Crystal, Space group, Theory, Result
triclinic Pa2Sn4O9, "P1, #1", DFT-r2SCAN, magnetization M 0.0 μB/atom
BaZn3O4, P6522, DFT-r2SCAN, formation energy per atom -1.9 eV atom⁻¹
orthorhombic SrLaTi2O5F, "Pmc21, #26", DFT-r2SCAN, formation energy per atom -3.5 eV atom⁻¹
orthorhombic MgSb2SiTe6, "Pnma, #62", r2SCAN+rVV10, average volume per atom 34 Å³/atom
monoclinic RbCaScS3, "P21/m, #11", r2SCANh, magnetization M 0.0 μB/atom
hexagonal La3NbS5, "P63/m, #176", r2SCAN+rVV10, formation energy per atom -2.0 eV atom⁻¹
Zn3O, Pmc21, DFT-r2SCAN, mass density 6.60 g/cc; E_hull (compound itself excluded from the hull) 60 meV/atom; energy of cohesion 2.57 eV atom⁻¹; density of states at the Fermi level 0.14 per eV per atom
AlBSF4, Fmm2, r2SCAN+rVV10, magnetization M 0.0 μB/atom